Formula	Symmetry	System	Theory	Remark	Result
Sn2ZnFeO6	R3, No. 146	neutral O vacancy (V_O) (site 1 of 2), 40-atom supercell	r2SCAN	-	M_tot per cell 16.03 μ_B; largest local magnetic moment (spin contribution) 3.511 μ_B
AlZnAsSe	R3m, No. 160	Sb-on-Se substitution (Sb_Se), substituted fraction x = 1/7	TASK	doubtful: the moment doesn't fit the electron count, so bands are partly filled on this k-mesh	M_tot per cell 0.877 μ_B; largest local magnetic moment (spin contribution) 0.158 μ_B
MnN4H8Cl2 (bis(hydrazine)manganese(II) chloride)	C2/m, No. 12	neutral Cl vacancy (V_Cl), 45-atom supercell	rSCAN	-	M_tot per cell 14 μ_B; largest local magnetic moment (spin contribution) 4.527 μ_B
chalcopyrite ZnSnP2	I-42d	Ni substituting for Sn, 1 in 10	r2SCAN	-	M_tot per cell 2 μ_B; largest local magnetic moment (spin contribution) 0.985 μ_B
NiSe2V2O10	P-1, No. 2	neutral Ni self-interstitial (Ni_i), 30-atom supercell	r2SCAN	-	M_tot per cell 6 μ_B; largest local magnetic moment (spin contribution) 1.662 μ_B
Zn5CdSSe5	P3m1, No. 156	Ga-on-Zn substitution (Ga_Zn) (site 1 of 5), substituted fraction x = 1/15	r2SCAN	doubtful: the moment doesn't fit the electron count, so bands are partly filled on this k-mesh	M_tot per cell 0.875 μ_B; largest local magnetic moment (spin contribution) 0.224 μ_B
MoPt4Ni3	C2/m	Au substituting for Ni (next to 4 Mo and 8 Pt), 1 in 12	r2SCAN	doubtful	M_tot per cell 13.7 μ_B
NaK3P2O6F2	P-3m1, No. 164	neutral F vacancy (V_F), 42-atom supercell	r2SCAN+D3(BJ)	-	M_tot per cell 1 μ_B; largest local magnetic moment (spin contribution) 0.104 μ_B
CsCr5Se8	C2/m	neutral Se vacancy (site 4 of 4), 28-atom cell	PBEsol	doubtful: it relaxed to a cell whose proportions differ from the given one's by over 8%	M_tot per cell 32 μ_B; largest local magnetic moment (spin contribution) 3.339 μ_B
In7NP6	Imm2	neutral In vacancy (site 4 of 4), 28-atom cell	r2SCAN+D3(BJ)	doubtful: the moment doesn't fit the electron count, so bands are partly filled on this k-mesh	M_tot per cell 1.111 μ_B; largest local magnetic moment (spin contribution) 0.516 μ_B
Co4Ni3	P63/m	neutral Ni vacancy, 28-atom cell	PBEsol	doubtful	M_tot per cell 33.44 μ_B
cubic RbNiF3	Pm-3m	neutral Ni vacancy, 30-atom cell	PBEsol	doubtful: the moment doesn't fit the electron count, so bands are partly filled on this k-mesh	M_tot per cell 1.435 μ_B; largest local magnetic moment (spin contribution) 1.670 μ_B
cubic double perovskite strontium aluminum niobate	-	Sc-on-Nb substitution (Sc_Nb), substituted fraction x = 1/4	PBEsol	doubtful: the moment doesn't fit the electron count, so bands are partly filled on this k-mesh	M_tot per cell 1.331 μ_B; largest local magnetic moment (spin contribution) 0.089 μ_B
GeBi2Te4	R-3m, No. 166	Pd-on-Ge substitution (Pd_Ge), substituted fraction x = 1/4	PBEsol	-	M_tot per cell 0.000 μ_B; largest local magnetic moment (spin contribution) 0.000 μ_B
Al6GaP4As3	R3m, No. 160	neutral As vacancy (V_As) (site 2 of 3), 42-atom supercell	LDA	doubtful: the moment doesn't fit the electron count, so bands are partly filled on this k-mesh	M_tot per cell 0.548 μ_B; largest local magnetic moment (spin contribution) 0.047 μ_B
SiO2	Pmma	neutral Si vacancy (site 1 of 2), 36-atom cell	rSCAN	-	M_tot per cell 4 μ_B; largest local magnetic moment (spin contribution) 0.808 μ_B